Computed values

* AgAu₂In₂Sn (P-4m2, tetragonal), Pd on the Sn site, 1-in-4 replacement: r2SCAN+D3(BJ)-ATM (remark: doubtful) substitution energy -0.05 eV
* Si₂Ti₂W (P4/mbm, tetragonal): r2SCAN+SOC energy of formation -0.70 eV per atom
* AlGaMgSe₂Te₂ (C2, monoclinic): HLE17 (remark: doubtful) mean electron mass 0.40 electron masses
* SeSiY₂ (P4/mmm, tetragonal), neutral Y vacancy (next to 4 Se and 2 Si), 32-site supercell, all Δμ = 0 relative to the elemental phases: GGA-PBEsol defect formation energy 4.18 eV